Calculated properties

Task: estimate the DFT-LDA result for La6As2SbBi3 (space group C2/m) (at 3 GPa).
Answer: density of states within about 0.4 eV of the Fermi level 0.235 states/eV per atom

Task: estimate the SevenNet-0 (machine-learned potential) result for trigonal VTi₅CN₅ (space group P3m1) (remark: without LO-TO splitting).
Answer: top optical phonon 615 cm-1